Calculated properties

the gas-phase dissociation IrCp(CO)(N2)⁺ → IrCp(N2) + CO⁺ was studied in ωB97M-V//ωB97X-D3(BJ) (remark: not checked against measurements), where its energy of dissociation at 0 K equals 9.93 eV. Within B2GP-PLYP-D3(BJ)//ωB97X-D3(BJ), dissociative electron capture by gaseous MoOBr4 to give MoOBr3 + Br⁻ (remark: not checked against measurements) is found to have a thermochemical threshold at 0 K of -1.62 eV. The reaction [C2H3O2]* + Ru(cymene)(chd) → [C2H3O2]Ru(cymene)* + chd (Ru(cymene)(chd) = (1,3-cyclohexadiene)(p-cymene)ruthenium) at a full inhibitor layer of acetic acid (bound by AcOH + OH* → C2H3O2* + H2O; 3.4 per nm²) on a-SiO2 with a surface OH coverage of 4.1 per nm² (1.45 nm² supercell) was studied in optB88-vdW//r²SCAN+rVV10 (remark: not checked against measurements; from a constrained structure, not a true saddle; one patch of a glass that a learned potential made; the products lie above the transition state; the slab has a lower form), where its apparent barrier (transition state vs. separated reactants) equals 1.69 eV. LiNi2P2 (I4/mmm) (r2SCAN structure) was studied in LAK + Boltzmann transport with a constant mean free path (remark: not checked against measurements), where its transverse ordinary magnetoresistance Δρ/ρ0 (three-axis mean, B × mean free path = 100 T·nm) equals 1.1 %, its transverse ordinary magnetoresistance Δρ/ρ0 (three-axis mean, B × mean free path = 1000 T·nm) equals 31 %, its longitudinal orbital MR ratio [ρ(B) − ρ(0)]/ρ(0) at Bℓ = 100 T nm, three-axis mean equals 0.57 % and its longitudinal orbital MR ratio [ρ(B) − ρ(0)]/ρ(0) at Bℓ = 1000 T nm, three-axis mean equals 16 %.